compound	symmetry	case	theory	result
Sn$_{3}$W$_{2}$O$_{9}$	P$\bar{1}$	-	TASK	calculated excess of the least direct gap over the band gap in TASK 0.11 eV
K$_{2}$Na$_{2}$Sr$_{2}$Hg$_{2}$BiSbAs$_{2}$	Pm	-	r2SCAN meta-GGA	magnetic moment 0.0 μB/atom
Ta3Se2	I4/mmm	-	DFT (PBEsol)	bulk modulus 68 GPa
ZrNb$_{8}$	I4/mmm	-	r2SCAN meta-GGA	magnetic moment 0.0 μB/atom
Mn$_{6}$Co$_{5}$Ge	Cmmm	-	r2SCAN meta-GGA	formation energy -0.2 eV/atom
Zn$_{2}$Sn$_{2}$Sb$_{3}$As	C2	-	HSE06 hybrid DFT	calculated least direct gap 0.46 eV
TiTaO$_{4}$	P$\bar{4}$2$_{1}$m	-	r2SCAN+U, at 300 K with vibrations	volume at 300 K with vibrations by r2SCAN+U 11.48 Å³ per atom
Pd$_{5}$Au$_{2}$In$_{2}$	Cmcm	-	r2SCAN meta-GGA	shear modulus 45 GPa; Young's modulus 123 GPa
VRh$_{3}$	Pm$\bar{3}$m	-	r2SCAN meta-GGA	bulk modulus 280 GPa
AgCuSb2S4	P21/m	-	r2SCAN with the gap of HSE06, with independent particles	highest principal refractive index at 1550 nm 3.28
NiBeSi	Pnma	-	r2SCAN meta-GGA	volume 10 Å³/atom
AgGaSi$_{2}$AsP$_{3}$	P1	-	r2SCAN meta-GGA	magnetic moment 0.0 μB/atom
IrTe2	P-3m1	-	r2SCAN meta-GGA	ratio of the second-greatest to the greatest of the three principal plasma energies 1; share of sunlight that a flat surface absorbs 45 %; plasmonic quality −ε1/ε2 at 1550 nm 0.58; reflectance at 1550 nm 72 %; contrast of the reflectance between polarisations at 1550 nm 4 points
RbHf$_{6}$(CN$_{2}$)$_{2}$F$_{21}$	C2/m	-	r2SCANh	volume 16 Å³/atom
Tl$_{2}$Si$_{2}$O$_{7}$	C2/m	wavelength: 248, thickness: 2000, diameter: 80, bias: 5, gap: HSE06, bands: semilocal	a photodiode's simulation (drift-diffusion, with HSE06's gap and AMSET on r2SCAN's bands)	photodiode bandwidth 4.06 GHz; quantum efficiency at 248 nm 100 %; bandwidth-efficiency product 4.06 GHz; saturation current density 265.5 A/cm²
BaTeF	Cmce	-	r2SCAN meta-GGA	formation energy -2.8 eV/atom